DFT results

crystal, space group, theory, split-off energy of the valence edge in r2SCAN [eV], spin splitting at the valence edge in r2SCAN [meV], linear coefficient of the valence edge's spin splitting in r2SCAN [eV Å], share of Rashba's pattern in the valence edge's spins in r2SCAN [%], share of the valence edge's spins on one axis in r2SCAN [%]
ordered In₀.₃Al₀.₇Sb, C222, r²SCAN with spin-orbit coupling, 0.674, 0.000, 0.06, 0.00, 96